Calculated properties

With hybrid DFT (HSE06), we obtain for Zr2WN [P63/mmc] an E_f of -0.6 eV atom⁻¹.
With PBEsol+SOC, we obtain for MgPb4S3Se2 [I4mm, #107] (remark: doubtful: it includes the strain energy of another functional's geometry) an E_f of -0.6 eV atom⁻¹.
With hybrid DFT (HSE06), we obtain for CaGa2NiRh [I-4m2, #119] an E_f of -0.6 eV atom⁻¹.
Calculations on AlB4Re [P6/mmm, #191] with DFT (r2SCAN) yield an E_f of 0.1 eV atom⁻¹.